DFT results

| compound | space group | method | modulus of rigidity [GPa] | Young's modulus [GPa] | Poisson ratio | calculated density [g/cm^3] | bulk modulus B [GPa] | AU |
|---|---|---|---|---|---|---|---|---|
| trigonal SrGeSeO6 | P312 | r2SCAN | 62.0 | 159 | 0.28 | 4.91 | 113 | 1.3 |